DFT results

[HSE12s] SiMnSe4 (No. 12), +1% biaxial strain in the (100) plane: net magnetization = 0.50 μB per atom